DFT results

We ran r2SCAN on BaEuO6Si2 (#4) and found that its D_calc is 4.84 g/cm^3, its ΔE vs. competing phases is 35 meV atom⁻¹ and its cohesive energy of the solid is 6.25 eV atom⁻¹. When MnTi2Br6 (manganese titanium bromide) (#12) is calculated with r2SCAN+U, the theoretical smallest direct band-gap energy E_g,dir is 2.27 eV. When La3Au3As4 (C2/m) is calculated with r2SCAN, the ΔH_f is -1.11 eV atom⁻¹. When KCdP (potassium cadmium phosphide) (#194) is calculated with r2SCAN, the modulus of rigidity (G) is 22 GPa and the elastic modulus is 55 GPa.